First-principles data

| Compound | Functional | Remark | Separated-electrode WF [eV] | Unrelaxed interfacial separation energy per unit area [J m-2] |
|---|---|---|---|---|
| Tl3Hf on a-HfSiO4 | DFT-r2SCAN | a learned potential made the glass | 3.616 | 0.359 |